Relaxed structures from a DFT study of Mg on Ga's site at the Ga core of the Frank partial of vacancy type in GaAs (F-43m)

They can include metastable forms and reference structures, such as a clean host or a free molecule. Learned potentials proposed many of the starting structures, and made any amorphous part.

The defect in the dipole's cell (As308Ga307Mg, charge +1), relaxed in r2SCAN:
616
Lattice="21.3215 -21.2769 -1.8854 20.0624 21.2769 1.9412 0 0 16.0337" pbc="T T T"
As 23.966 -11.879 0.049
Ga 26.284 -11.051 0.024
As 26.283 -8.593 0.028
Ga 28.528 -7.635 -0.013
As 33.073 -7.435 0.03
Ga 7.867 -6.643 0.044
As 28.511 -5.228 0.005
Ga 23.996 -4.545 0.033
As 7.916 -4.173 0.033
Ga 30.522 -3.868 0.001
As 35.289 -3.719 0.05
Ga 10.279 -3.619 -0.031
Ga 3.359 -2.958 0.031
As 24.07 -2.112 0.026
Ga 29.517 -1.681 0.033
Ga 26.315 -1.214 -0.029
As 3.504 -0.473 0.043
As 37.731 -0.348 0.047
As 19.114 -18.338 0.092
Ga 21.501 -17.579 0.094
As 21.586 -15.117 0.073
Ga 23.942 -14.342 0.059
Ga 16.95 -14.098 0.078
As 17 -11.635 0.071
Ga 19.345 -10.949 0.065
Ga 12.429 -10.405 0.078
As 19.374 -8.5 0.062
As 12.444 -7.95 0.09
Ga 21.693 -7.757 0.05
Ga 14.811 -7.39 0.059
Ga 35.284 -6.243 0.057
As 21.7 -5.312 0.051
As 14.844 -4.958 0.061
Ga 17.187 -4.326 0.066
Ga 37.656 -2.841 0.054
As 17.239 -1.907 0.087
Ga 19.549 -1.169 0.064
Ga 12.7 -0.595 0.095
Ga 14.955 2.122 0.216
As 12.601 1.738 0.871
Ga 9.471 7.569 1.787
As 7.362 6.182 1.939
As 14.092 7.662 1.924
As 9.531 10.034 1.879
Ga 11.68 11.338 1.917
Ga 27.46 -14.297 2.035
As 27.469 -11.791 2.039
Ga 29.677 -10.633 2.019
As 29.74 -8.154 2.027
Ga 25.134 -7.788 2.034
Ga 31.87 -6.81 2.035
As 25.124 -5.34 2.04
Ga 27.366 -4.411 1.971
As 31.911 -4.205 1.996
As 4.509 -3.837 2.033
Ga 6.897 -3.169 2.035
As 27.619 -1.996 1.965
Ga 22.972 -1.245 2.037
As 7.177 -0.655 2.024
As 34.102 -0.271 2.037
Ga 4.82 0.315 2.022
As 22.996 1.179 2.047
Ga 25.31 1.941 2.04
As 4.973 2.817 2.011
As 32.169 3.485 2.016
Ga 7.379 3.603 2.019
Ga 34.552 4.038 2.022
As 25.31 4.349 2.025
As 18.538 4.526 2.043
Ga 27.66 4.906 2.025
Ga 20.826 5.304 2.025
As 34.656 6.522 2.013
As 27.73 7.343 2.008
As 20.846 7.743 1.992
Ga 30.105 7.86 2.009
Ga 23.162 8.478 1.997
Ga 16.338 8.588 1.963
As 30.124 10.317 2
As 23.189 10.921 1.982
As 16.308 11.031 1.951
Ga 25.53 11.599 1.989
Ga 18.616 11.868 1.965
As 25.565 14.048 1.978
As 18.639 14.324 1.956
Ga 20.982 15.104 1.967
As 21.05 17.564 1.959
As 22.686 -18.406 2.104
Ga 17.949 -17.485 2.095
As 25.12 -15.149 2.067
As 18.067 -15.008 2.082
Ga 20.427 -14.278 2.078
As 20.476 -11.816 2.068
As 13.545 -11.339 2.071
Ga 22.81 -11.053 2.055
Ga 15.897 -10.717 2.074
As 22.828 -8.596 2.052
As 15.918 -8.267 2.075
As 8.959 -7.569 2.055
Ga 18.264 -7.623 2.067
Ga 11.308 -6.965 2.064
As 18.289 -5.186 2.071
As 11.324 -4.481 2.07
Ga 20.6 -4.454 2.058
Ga 13.731 -4.114 2.067
Ga 34.117 -2.862 2.052
As 20.673 -2.018 2.059
As 13.704 -1.718 2.075
Ga 16.079 -1.072 2.08
Ga 38.969 0.461 2.051
Ga 31.895 1.01 2.055
As 16.257 1.32 2.092
Ga 18.523 2.097 2.062
Ga 13.994 5.267 2.127
As 11.571 4.747 2.54
As 12.746 1.5 3.386
As 10.85 6.887 3.662
Ga 12.896 8.284 3.907
As 12.891 10.722 3.924
As 15.151 14.258 3.946
As 17.512 17.603 3.948
As 19.981 20.878 3.949
Ga 26.275 -11.045 4.045
As 26.274 -8.576 4.047
As 12.446 -7.939 4.045
Ga 28.506 -7.581 4.029
As 33.073 -7.449 4.042
As 28.465 -5.124 4.038
Ga 23.995 -4.558 4.049
Ga 30.714 -4.247 4.049
Ga 3.36 -2.961 4.029
Mg 29.252 -1.694 4.016
Ga 26.295 -1.246 4.048
As 3.509 -0.477 4.001
Ga 1.174 0.398 3.997
Ga 35.393 0.536 4.038
As 26.441 1.13 4.045
Ga 21.863 2.019 4.05
Ga 15.041 2.116 4.027
As 8.557 2.611 4.047
As 35.629 3.06 4.034
Ga 3.755 3.649 3.997
As 28.757 4.052 4.034
As 21.917 4.452 4.036
Ga 31.134 4.472 4.038
Ga 24.225 5.187 4.04
Ga 17.432 5.35 4.045
As 31.212 6.931 4.019
Ga 33.575 7.479 4.021
As 24.275 7.617 4
As 17.439 7.783 3.986
Ga 26.616 8.266 3.988
Ga 19.737 8.587 3.997
As 26.644 10.701 3.987
As 19.75 11.035 3.975
Ga 29.017 11.247 4.001
Ga 15.134 11.778 3.954
Ga 22.078 11.796 3.983
As 22.123 14.252 3.973
Ga 24.477 14.966 3.984
Ga 17.474 15.134 3.958
Ga 19.883 18.402 3.958
As 19.116 -18.338 4.104
Ga 21.503 -17.582 4.109
As 21.585 -15.118 4.086
Ga 23.941 -14.343 4.075
Ga 16.948 -14.104 4.084
As 23.96 -11.876 4.064
As 17 -11.64 4.076
Ga 19.344 -10.952 4.073
Ga 12.435 -10.394 4.06
As 19.373 -8.503 4.07
Ga 21.693 -7.763 4.06
Ga 14.809 -7.37 4.085
Ga 7.859 -6.639 4.06
Ga 35.283 -6.249 4.058
As 21.698 -5.318 4.061
As 14.836 -4.933 4.094
Ga 17.184 -4.323 4.076
As 7.902 -4.166 4.064
As 35.295 -3.72 4.051
Ga 37.661 -2.838 4.065
As 24.055 -2.126 4.052
As 17.24 -1.904 4.066
Ga 19.55 -1.163 4.056
Ga 12.707 -0.786 4.135
As 37.732 -0.345 4.056
Ga 8.25 0.108 4.149
As 30.673 0.372 4.061
As 19.563 1.266 4.092
As 15.17 4.51 4.087
Ga 10.269 -3.644 4.177
Ga 11.028 3.091 4.253
As 10.353 -1.224 4.816
Ga 28.714 1.735 4.779
Ga 9.559 7.321 5.786
As 9.598 9.88 5.833
As 7.349 6.144 5.901
As 13.994 7.532 5.939
Ga 11.682 11.313 5.925
Ga 27.494 -14.318 6.048
As 27.484 -11.808 6.038
Ga 29.707 -10.677 5.954
As 29.754 -8.184 6.01
Ga 31.872 -6.813 6.047
As 4.472 -3.852 6.043
Ga 4.671 0.336 6.032
As 22.958 1.168 6.046
Ga 25.244 1.906 6.03
As 4.956 2.819 6.001
As 32.169 3.423 6.04
Ga 7.379 3.595 6.019
Ga 34.539 4.03 6.041
As 25.349 4.334 6.023
Ga 27.687 5.026 6.008
Ga 20.81 5.293 6.041
As 34.654 6.514 6.028
As 27.718 7.43 6.004
As 20.859 7.735 5.997
Ga 30.108 7.879 6.015
Ga 16.251 8.52 5.98
Ga 23.172 8.478 6.001
As 30.131 10.332 6.008
As 23.191 10.92 5.989
As 16.284 10.984 5.962
Ga 25.536 11.58 5.996
Ga 18.596 11.845 5.975
As 25.564 14.034 5.99
As 18.631 14.308 5.964
Ga 20.975 15.096 5.973
As 21.049 17.559 5.964
As 22.698 -18.406 6.117
Ga 17.947 -17.484 6.106
As 25.138 -15.15 6.076
As 18.063 -15.007 6.092
Ga 20.422 -14.278 6.088
As 20.474 -11.815 6.078
As 13.536 -11.316 6.079
Ga 22.806 -11.051 6.069
Ga 15.896 -10.729 6.08
As 22.826 -8.594 6.066
As 15.92 -8.285 6.077
Ga 25.131 -7.783 6.058
As 8.973 -7.576 6.061
Ga 18.262 -7.628 6.076
Ga 11.357 -7.093 6.077
As 25.123 -5.336 6.056
As 18.285 -5.193 6.077
As 11.41 -4.665 6.084
Ga 20.595 -4.46 6.067
Ga 27.364 -4.405 6.101
As 31.917 -4.211 6.098
Ga 13.743 -4.01 6.101
Ga 6.839 -3.169 6.065
Ga 34.136 -2.883 6.056
As 20.645 -2.026 6.07
As 27.647 -1.994 6.107
As 13.854 -1.565 6.142
Ga 22.95 -1.256 6.064
Ga 16.201 -1.03 6.088
As 6.927 -0.639 6.085
As 34.173 -0.303 6.062
Ga 38.979 0.46 6.063
Ga 31.977 0.892 6.052
As 16.056 1.373 6.134
Ga 18.388 2.112 6.08
As 18.508 4.538 6.069
Ga 13.898 5.081 6.073
As 12.109 3.439 6.385
As 10.383 -1.189 7.342
Ga 28.641 1.808 7.261
As 10.708 6.866 7.842
Ga 12.829 8.207 7.935
As 12.875 10.674 7.933
Ga 26.284 -11.051 8.05
Ga 28.527 -7.636 8.045
As 7.917 -4.173 8.049
Ga 10.279 -3.619 7.986
Ga 3.36 -2.958 8.049
Ga 8.336 0.203 7.964
Ga 1.171 0.399 8.038
As 30.561 0.486 8.042
As 26.415 1.158 8.032
As 8.59 2.819 8.047
As 35.63 3.054 8.045
Ga 3.774 3.649 8.007
As 28.744 4.104 8.006
As 21.925 4.45 8.038
Ga 31.13 4.484 8.023
Ga 24.23 5.187 8.01
As 31.212 6.94 8.021
Ga 33.573 7.496 8.026
As 24.273 7.617 8.009
As 17.448 7.783 7.981
Ga 26.617 8.258 8.024
Ga 19.743 8.584 7.991
As 26.642 10.694 8.008
As 19.751 11.032 7.981
Ga 29.011 11.244 8.01
Ga 15.114 11.764 7.957
Ga 22.077 11.791 7.989
As 22.114 14.245 7.981
As 15.145 14.252 7.951
Ga 24.464 14.955 7.988
Ga 17.471 15.133 7.964
As 17.514 17.604 7.959
Ga 19.89 18.405 7.967
As 20.007 20.881 7.959
As 19.115 -18.34 8.112
Ga 21.501 -17.579 8.113
As 21.586 -15.117 8.091
Ga 23.942 -14.342 8.078
Ga 16.948 -14.1 8.095
As 23.966 -11.879 8.068
As 17 -11.636 8.088
Ga 19.344 -10.95 8.083
Ga 12.429 -10.403 8.095
As 26.282 -8.594 8.055
As 19.373 -8.5 8.08
As 12.444 -7.949 8.107
Ga 21.693 -7.757 8.072
Ga 14.811 -7.389 8.077
As 33.075 -7.438 8.054
Ga 7.867 -6.642 8.06
Ga 35.285 -6.245 8.066
As 21.699 -5.312 8.071
As 28.509 -5.231 8.056
As 14.844 -4.958 8.078
Ga 23.996 -4.546 8.067
Ga 17.188 -4.326 8.084
Ga 30.524 -3.877 8.088
As 35.292 -3.72 8.073
Ga 37.658 -2.841 8.078
As 24.073 -2.112 8.066
As 17.239 -1.907 8.107
Ga 29.524 -1.689 8.064
Ga 19.549 -1.168 8.088
Ga 26.32 -1.216 8.082
Ga 12.7 -0.595 8.111
As 3.504 -0.473 8.061
As 37.735 -0.349 8.073
Ga 35.395 0.528 8.078
As 19.572 1.261 8.051
Ga 21.871 2.017 8.051
As 15.111 4.526 8.117
Ga 17.387 5.353 8.078
Ga 14.955 2.121 8.233
Ga 10.731 4.355 8.163
As 12.602 1.736 8.888
Ga 9.472 7.569 9.798
As 14.092 7.663 9.94
As 9.531 10.034 9.889
Ga 11.682 11.336 9.925
Ga 29.687 -10.633 10.035
As 4.509 -3.839 10.05
As 27.724 -1.957 10.049
As 7.178 -0.655 10.041
Ga 4.821 0.315 10.039
Ga 25.3 1.96 10.043
As 4.974 2.817 10.028
As 32.163 3.476 10.041
Ga 7.38 3.603 10.035
Ga 34.547 4.035 10.045
As 25.303 4.364 10.038
Ga 27.652 4.919 10.029
Ga 20.827 5.305 10.04
As 7.362 6.183 9.955
As 34.654 6.52 10.032
As 27.729 7.353 10.018
As 20.847 7.743 10.008
Ga 30.105 7.864 10.026
Ga 23.162 8.478 10.01
Ga 16.339 8.588 9.979
As 30.124 10.32 10.017
As 23.19 10.921 9.997
As 16.308 11.031 9.966
Ga 25.531 11.597 10.002
Ga 18.616 11.867 9.981
As 25.565 14.046 9.993
As 18.639 14.324 9.973
Ga 20.982 15.104 9.983
As 21.05 17.563 9.978
As 22.688 -18.407 10.121
Ga 17.946 -17.487 10.113
As 25.122 -15.15 10.085
As 18.065 -15.01 10.099
Ga 20.426 -14.278 10.096
Ga 27.462 -14.296 10.052
As 20.478 -11.814 10.086
As 27.475 -11.793 10.058
As 13.546 -11.335 10.089
Ga 22.813 -11.048 10.075
Ga 15.898 -10.715 10.092
As 22.836 -8.589 10.072
As 15.919 -8.265 10.092
As 29.767 -8.168 10.056
Ga 25.143 -7.772 10.061
As 8.959 -7.567 10.072
Ga 18.264 -7.622 10.085
Ga 11.308 -6.964 10.081
Ga 31.889 -6.777 10.063
As 25.145 -5.32 10.061
As 18.289 -5.185 10.089
As 11.324 -4.48 10.087
Ga 20.6 -4.452 10.079
Ga 27.398 -4.388 10.052
As 31.895 -4.265 10.063
Ga 13.731 -4.113 10.084
Ga 6.898 -3.169 10.052
Ga 34.066 -2.91 10.069
As 20.675 -2.016 10.083
As 13.701 -1.718 10.092
Ga 22.975 -1.245 10.072
Ga 16.076 -1.071 10.097
As 34.081 -0.294 10.062
Ga 38.969 0.459 10.075
Ga 31.884 0.995 10.056
As 22.993 1.181 10.06
As 16.257 1.321 10.108
Ga 18.524 2.098 10.076
As 18.538 4.527 10.059
Ga 13.994 5.267 10.143
As 11.571 4.749 10.554
As 12.746 1.501 11.404
As 10.849 6.888 11.677
Ga 12.895 8.286 11.92
As 12.889 10.724 11.938
Ga 28.509 -7.588 12.045
Ga 3.361 -2.962 12.046
Ga 29.539 -1.689 12.038
As 3.511 -0.478 12.018
Ga 1.176 0.396 12.014
Ga 15.042 2.117 12.044
Ga 3.756 3.649 12.014
As 31.213 6.937 12.035
Ga 33.576 7.483 12.038
As 24.273 7.624 12.016
As 17.439 7.784 12.003
Ga 26.615 8.272 12.001
Ga 19.737 8.587 12.014
As 26.644 10.705 12.002
As 19.75 11.035 11.992
Ga 29.017 11.25 12.017
Ga 15.133 11.779 11.968
Ga 22.079 11.794 12
As 15.149 14.258 11.96
As 22.123 14.251 11.99
Ga 24.478 14.964 12
Ga 17.472 15.133 11.974
As 17.511 17.601 11.97
Ga 19.882 18.401 11.977
As 19.982 20.877 11.969
As 19.117 -18.34 12.119
Ga 21.503 -17.583 12.124
As 21.585 -15.119 12.102
Ga 23.939 -14.345 12.092
Ga 16.946 -14.105 12.1
As 23.961 -11.879 12.08
As 17 -11.641 12.093
Ga 19.345 -10.95 12.09
Ga 26.274 -11.046 12.062
Ga 12.436 -10.391 12.077
As 26.28 -8.585 12.064
As 19.376 -8.5 12.087
As 12.447 -7.937 12.062
Ga 21.697 -7.756 12.077
As 33.078 -7.461 12.061
Ga 14.81 -7.369 12.102
Ga 7.859 -6.639 12.077
Ga 35.279 -6.253 12.076
As 21.706 -5.311 12.078
As 28.499 -5.188 12.055
As 14.835 -4.932 12.111
Ga 24.004 -4.544 12.066
Ga 17.184 -4.322 12.093
As 7.902 -4.165 12.081
Ga 30.547 -3.872 12.06
As 35.283 -3.728 12.069
Ga 37.647 -2.843 12.082
As 24.099 -2.111 12.069
As 17.235 -1.903 12.083
Ga 19.543 -1.161 12.072
Ga 26.359 -1.218 12.062
As 37.72 -0.349 12.074
As 30.542 0.499 12.063
Ga 35.373 0.524 12.058
As 26.403 1.159 12.06
As 19.561 1.268 12.107
Ga 21.861 2.023 12.064
As 8.557 2.611 12.063
As 35.625 3.052 12.052
As 28.74 4.116 12.057
As 15.17 4.512 12.104
As 21.915 4.455 12.052
Ga 31.128 4.479 12.056
Ga 24.221 5.196 12.057
Ga 17.433 5.351 12.062
Ga 10.269 -3.643 12.194
Ga 12.706 -0.785 12.152
Ga 8.25 0.109 12.166
Ga 11.028 3.093 12.268
As 10.353 -1.224 12.833
Ga 28.619 1.828 12.817
Ga 9.561 7.32 13.804
As 9.603 9.871 13.849
As 7.351 6.143 13.918
Ga 11.682 11.315 13.943
Ga 29.716 -10.677 13.971
As 29.779 -8.196 14.014
Ga 4.672 0.336 14.048
As 4.957 2.819 14.018
As 32.159 3.413 14.049
Ga 7.38 3.595 14.036
As 25.344 4.347 14.042
Ga 27.675 5.061 14.038
As 34.651 6.512 14.044
As 13.991 7.536 13.956
As 27.713 7.456 14.028
As 20.859 7.735 14.016
Ga 30.108 7.885 14.032
Ga 16.25 8.522 13.997
Ga 23.172 8.479 14.021
As 30.133 10.337 14.024
As 23.191 10.92 14.007
As 16.281 10.986 13.979
Ga 25.536 11.579 14.014
Ga 18.594 11.845 13.992
As 25.564 14.033 14.008
As 18.628 14.307 13.982
Ga 20.974 15.095 13.99
As 21.049 17.557 13.981
As 22.698 -18.406 14.132
Ga 17.946 -17.484 14.119
As 25.139 -15.151 14.092
As 18.064 -15.006 14.107
Ga 20.423 -14.276 14.103
Ga 27.496 -14.317 14.064
As 20.476 -11.813 14.095
As 27.49 -11.809 14.052
As 13.536 -11.315 14.095
Ga 22.809 -11.045 14.083
Ga 15.896 -10.729 14.096
As 22.835 -8.586 14.08
As 15.921 -8.284 14.093
Ga 25.141 -7.767 14.065
As 8.973 -7.576 14.079
Ga 18.263 -7.627 14.091
Ga 11.357 -7.093 14.094
Ga 31.886 -6.773 14.051
As 25.145 -5.315 14.068
As 18.285 -5.192 14.093
As 11.41 -4.665 14.101
Ga 20.595 -4.458 14.08
Ga 27.397 -4.379 14.055
As 31.894 -4.258 14.061
Ga 13.743 -4.01 14.118
As 4.473 -3.853 14.06
Ga 6.839 -3.169 14.082
Ga 34.081 -2.926 14.072
As 20.645 -2.024 14.079
As 27.741 -1.951 14.059
Ga 22.95 -1.255 14.061
Ga 16.199 -1.029 14.104
As 6.928 -0.639 14.102
As 34.136 -0.323 14.071
Ga 38.977 0.457 14.075
Ga 31.937 0.875 14.069
As 22.945 1.171 14.065
Ga 25.223 1.922 14.053
Ga 18.389 2.114 14.097
Ga 34.532 4.025 14.052
As 18.509 4.539 14.087
Ga 13.896 5.085 14.09
Ga 20.81 5.294 14.059
As 13.852 -1.565 14.159
As 16.057 1.374 14.151
As 12.108 3.442 14.401
Ga 28.624 1.825 15.29
As 10.382 -1.189 15.36
As 10.707 6.867 15.862
Ga 8.336 0.204 15.982
As 26.402 1.16 16.045
Ga 3.775 3.65 16.023
As 28.74 4.12 16.024
Ga 31.129 4.485 16.034
Ga 24.231 5.187 16.035
As 31.213 6.941 16.035
Ga 33.573 7.497 16.041
As 24.273 7.617 16.032
As 17.446 7.784 15.998
Ga 12.827 8.209 15.956
Ga 19.742 8.584 16.009
As 12.872 10.677 15.955
As 26.641 10.698 16.031
As 19.75 11.032 15.998
Ga 29.011 11.245 16.028
Ga 15.112 11.765 15.976
Ga 22.076 11.791 16.008
As 22.113 14.245 15.998
As 15.142 14.253 15.972
Ga 24.464 14.954 16.005
Ga 17.468 15.131 15.982
As 17.512 17.602 15.972
Ga 19.888 18.404 15.982
As 20.007 20.881 15.973
Ga 1.171 0.398 16.053
As 30.543 0.501 16.076
Ga 35.389 0.527 16.072
As 19.57 1.261 16.071
Ga 21.868 2.018 16.073
As 8.59 2.82 16.064
As 35.629 3.053 16.054
As 15.11 4.527 16.133
As 21.925 4.45 16.058
Ga 17.387 5.353 16.096
Ga 26.614 8.263 16.053
Ga 10.731 4.356 16.182
